DFT results

film of delafossite PtCoO2(01-12) on hexagonal PtSn(10-10); r2SCAN+rVV10; ideal work of separation 1.46 J m⁻²; shortest film–substrate distance 2.22 Å; contact potential difference Φ(PtCoO2) − Φ(PtSn) 0.55 eV